Zr/Cu(110) (single adatom); RPBE (remark: the same calculation in r2SCAN+rVV10 missed its lab check on metal adatoms; the adatom is metastable, as it's lower once it enters or rearranges the surface); adsorption energy relative to the free atom (negative = bound): -4.412 eV
clean (001) face of HfO2 in the monoclinic phase, C atom (bonded to 3 C, and to Hf of the surface) of intact adsorbed Ru(EtCp)2, adsorption density 0.95 nm⁻²; PBEsol ΔSCF on r2SCAN+rVV10 geometries (remark: its lab check passed, but had no case like this; the surface is metastable, as it has a lower form; partly dissociated, with a bond stretched by over 18%; a bond of the surface opens; less sure, as electrons probably drifted into a level that the hole pulls down); BE(C 1s) relative to E_vac of the surface prior to adsorption (single-line experimental calibration): 289.95 eV
amorphous In-Zn oxide (In:Zn = 1:3), O atom (bonded to 1 In and 2 Zn at 1.97 to 2.10 Å), defect-free, quenched sample 5; LAK on r2SCAN geometries (remark: such values missed their lab check; a learned potential made the glass; the sign means little, as η is near 1); ¹⁷O QCC (C_Q): 1.95 MHz
reaction ZrF* + H* → Zr* + HF* on Si-terminated ZrSi2(021) (axes c < a < b); r2SCAN+rVV10//rev-vdW-DF2 (remark: this method puts whole depositions too far uphill); energy change of the surface reaction, each species adsorbed on its own: 2.62 eV
Ni_Ta substitutional defect in amorphous Ni50Ta50, arithmetic mean over sites; PBEsol on r2SCAN geometries (remark: the same calculation in r2SCAN missed its lab check; a learned potential made the glass; only 2 sites gave a value; sites were chosen for an easy hop of the host's atom); ΔQ relative to Ta self-diffusion (ΔEm − Eb, vacancy mechanism, Eb > 0 for attraction): 0.94 eV
reaction of MoClF5 with HCl to form MoCl2F4 and HF in the gas phase; ωB97M-V//ωB97X-D3(BJ) (remark: this method missed its lab check on activation energies); 298 K activation enthalpy for the singlet channel measured from the separated-reactant asymptote: 87.9 kJ/mol
SiH2N(C(CH3)(NCH3))(CH3)* → SiHN(C(CH3)(NCH3))(CH3)* + H* step on NiSi(010) (Ni/Si termination, axes b < a < c); rev-vdW-DF2 (remark: not checked against measurements); energy change of the surface reaction, each species adsorbed on its own: -0.29 eV
the gas-phase reaction TiCpF3 → TiCpF2 + F; a collision-limit estimate on ωB97M-V//PBE0-D3(BJ) (remark: not checked against measurements); upper-limit estimate of log10(k∞ / s⁻¹) at T = 200 °C: -37.8; upper-limit estimate of log10(k∞ / s⁻¹) at T = 300 °C: -28.2; upper-limit estimate of log10(k∞ / s⁻¹) at T = 400 °C: -21.4
non-crystalline InGaZnO4 formed by cooling at 270 kelvin per picosecond, O atom (of a hydroxyl; neighbours Ga at 1.89 Å (which has 5 O), In at 2.27 Å (6 O), Ga at 2.31 Å (5 O); H at 1.002 Å; 1.0 Å from the defect) at interstitial H (charge +1; as a hydroxyl; nearest metals Ga at 2.5 Å, Ga at 2.6 Å, Ga at 2.7 Å, In at 2.8 Å and Zn at 2.8 Å), spectral broadening 1 eV, measured ZnO peak used as the energy calibration standard; LAK with a full core hole on r2SCAN geometries (remark: not checked against measurements; a learned potential made the glass); O K-edge σ_abs at peak 1 of 2: 0.79 Mb; O K-edge XANES peak height (absolute cross section, 2nd of 2 peaks): 1.32 Mb
zinc-blende GaAs [F-43m], O on As's site next to Si on Ga's site, charge +2, Cs symmetry; HSE06 at r2SCAN's lattice; O–Si bond length at the defect (64-site supercell, single k-point): 1.628 Å
reaction of WBr5 with SiH2Cl2 to form W(SiHCl2)Br4 and HBr in the gas phase; ωB97X-D3(BJ); entropy change from separated reactants to the transition state on the doublet potential energy surface at 298 K and 1 bar: -169.6 J/(mol K); zero-point energy correction to the activation enthalpy from separated reactants (doublet pathway): -5.8 kJ/mol
α-alumina [R-3c], O–O complex (O_i–O_i), charge +2, C1 symmetry, local vibrational mode: the 2nd highest of 2, mainly a stretch of O-O; r2SCAN (remark: its lab check passed, but had no case like this); Δω_harm (¹⁶O → ¹⁸O at both defect O atoms): -30.7 cm-1; change in harmonic vibrational wavenumber when one ¹⁶O located 1.38 Å from the defect's oxygen is replaced by ¹⁸O: -28.8 cm-1